compound	symmetry	functional	remark	energy of mixing from In2PAs and In2SbAs in the R3m structure [meV/atom]
In8Sb3PAs4	R3m	RPBE	doubtful: it includes the strain energy of another functional's geometry	10.10